isolated C⁰–Mo⁰ atom pair, lowest electronic state found, spin-unrestricted by scalar-relativistic r2SCAN -> total spin squared ⟨S²⟩ at an interatomic distance of 0.4 Å 0.00, total spin squared ⟨S²⟩ at an interatomic distance of 0.45 Å 0.00, total spin squared ⟨S²⟩ at an interatomic distance of 0.5 Å 0.00, total spin squared ⟨S²⟩ at an interatomic distance of 0.6 Å 0.00, total spin squared ⟨S²⟩ at an interatomic distance of 0.7 Å 2.00, total spin squared ⟨S²⟩ at an interatomic distance of 0.8 Å 2.00
an isolated pair of neutral P and Bi atoms, lowest electronic state found, spin-unrestricted by scalar-relativistic r2SCAN -> total spin squared ⟨S²⟩ at an interatomic distance of 1.3 Å 0.00, total spin squared ⟨S²⟩ at an interatomic distance of 1.4 Å 0.00, total spin squared ⟨S²⟩ at an interatomic distance of 1.5 Å 0.00, total spin squared ⟨S²⟩ at an interatomic distance of 1.6 Å 0.00, total spin squared ⟨S²⟩ at an interatomic distance of 1.8 Å 0.00, total spin squared ⟨S²⟩ at an interatomic distance of 2 Å 0.00
isolated Nb⁰–Ta⁰ atom pair, lowest electronic state found, spin-unrestricted by scalar-relativistic r2SCAN -> total spin squared ⟨S²⟩ at an interatomic distance of 0.35 Å 2.01, total spin squared ⟨S²⟩ at an interatomic distance of 0.4 Å 2.02, total spin squared ⟨S²⟩ at an interatomic distance of 0.45 Å 0.00, total spin squared ⟨S²⟩ at an interatomic distance of 0.5 Å 0.00, total spin squared ⟨S²⟩ at an interatomic distance of 0.6 Å 0.00, total spin squared ⟨S²⟩ at an interatomic distance of 0.7 Å 0.00
isolated Y⁰–Zr⁰ atom pair, lowest electronic state found, spin-unrestricted by scalar-relativistic r2SCAN -> total spin squared ⟨S²⟩ at an interatomic distance of 0.7 Å 0.76, total spin squared ⟨S²⟩ at an interatomic distance of 0.8 Å 0.77, total spin squared ⟨S²⟩ at an interatomic distance of 0.9 Å 0.75, total spin squared ⟨S²⟩ at an interatomic distance of 1 Å 3.76, total spin squared ⟨S²⟩ at an interatomic distance of 1.1 Å 0.76, total spin squared ⟨S²⟩ at an interatomic distance of 1.2 Å 3.76
an isolated pair of neutral P and Ge atoms, lowest electronic state found, spin-unrestricted by scalar-relativistic r2SCAN -> total spin squared ⟨S²⟩ at an interatomic distance of 0.2 Å 3.76, total spin squared ⟨S²⟩ at an interatomic distance of 0.25 Å 3.76, total spin squared ⟨S²⟩ at an interatomic distance of 0.3 Å 3.75, total spin squared ⟨S²⟩ at an interatomic distance of 0.35 Å 3.75, total spin squared ⟨S²⟩ at an interatomic distance of 0.4 Å 3.75, total spin squared ⟨S²⟩ at an interatomic distance of 0.45 Å 0.76
isolated Pt⁰–Bi⁰ atom pair, lowest electronic state found, spin-unrestricted by scalar-relativistic r2SCAN -> total spin squared ⟨S²⟩ at an interatomic distance of 0.45 Å 0.75, total spin squared ⟨S²⟩ at an interatomic distance of 0.5 Å 0.75, total spin squared ⟨S²⟩ at an interatomic distance of 0.6 Å 3.76, total spin squared ⟨S²⟩ at an interatomic distance of 0.7 Å 0.76, total spin squared ⟨S²⟩ at an interatomic distance of 0.8 Å 0.76, total spin squared ⟨S²⟩ at an interatomic distance of 0.9 Å 0.75
isolated As⁰–Rb⁰ atom pair, lowest electronic state found, spin-unrestricted by scalar-relativistic r2SCAN -> total spin squared ⟨S²⟩ at an interatomic distance of 2.2 Å 0.00, total spin squared ⟨S²⟩ at an interatomic distance of 2.4 Å 2.01, total spin squared ⟨S²⟩ at an interatomic distance of 2.6 Å 2.01, total spin squared ⟨S²⟩ at an interatomic distance of 2.8 Å 2.01
an isolated pair of neutral Se and Mo atoms, lowest electronic state found, spin-unrestricted by scalar-relativistic r2SCAN -> total spin squared ⟨S²⟩ at an interatomic distance of 1.3 Å 2.01, total spin squared ⟨S²⟩ at an interatomic distance of 1.4 Å 1.01, total spin squared ⟨S²⟩ at an interatomic distance of 1.5 Å 1.01, total spin squared ⟨S²⟩ at an interatomic distance of 1.6 Å 1.01, total spin squared ⟨S²⟩ at an interatomic distance of 1.8 Å 6.03, total spin squared ⟨S²⟩ at an interatomic distance of 2 Å 6.07
an isolated pair of neutral Ga and I atoms, lowest electronic state found, spin-unrestricted by scalar-relativistic r2SCAN -> total spin squared ⟨S²⟩ at an interatomic distance of 0.7 Å 0.00, total spin squared ⟨S²⟩ at an interatomic distance of 0.8 Å 0.00, total spin squared ⟨S²⟩ at an interatomic distance of 0.9 Å 0.00, total spin squared ⟨S²⟩ at an interatomic distance of 1 Å 0.00, total spin squared ⟨S²⟩ at an interatomic distance of 1.1 Å 0.00, total spin squared ⟨S²⟩ at an interatomic distance of 1.2 Å 0.00
isolated Ar⁰–Re⁰ atom pair, lowest electronic state found, spin-unrestricted by scalar-relativistic r2SCAN -> total spin squared ⟨S²⟩ at an interatomic distance of 0.3 Å 0.76, total spin squared ⟨S²⟩ at an interatomic distance of 0.35 Å 0.77, total spin squared ⟨S²⟩ at an interatomic distance of 0.4 Å 0.76, total spin squared ⟨S²⟩ at an interatomic distance of 0.45 Å 0.76, total spin squared ⟨S²⟩ at an interatomic distance of 0.5 Å 0.76, total spin squared ⟨S²⟩ at an interatomic distance of 0.6 Å 0.76
Zr–Zr pair (neutral atoms, isolated), lowest electronic state found, spin-unrestricted by scalar-relativistic r2SCAN (remark: the basis may hold a barely bound electron too tightly) -> total spin squared ⟨S²⟩ at an interatomic distance of 0.35 Å 1.00
isolated H⁰–P⁰ atom pair, lowest electronic state found, spin-unrestricted by scalar-relativistic r2SCAN -> total spin squared ⟨S²⟩ at an interatomic distance of 0.05 Å 2.01, total spin squared ⟨S²⟩ at an interatomic distance of 0.07 Å 2.01, total spin squared ⟨S²⟩ at an interatomic distance of 0.1 Å 2.01, total spin squared ⟨S²⟩ at an interatomic distance of 0.125 Å 2.01, total spin squared ⟨S²⟩ at an interatomic distance of 0.15 Å 2.01, total spin squared ⟨S²⟩ at an interatomic distance of 0.2 Å 2.01